According to DFT (r2SCAN), Zn$_{3}$Al$_{2}$ (R-3m, #166) has a mean atoms-in-molecules (AIM) charge on Zn of -0.38 e and a mean atoms-in-molecules (AIM) charge on Al of 0.57 e.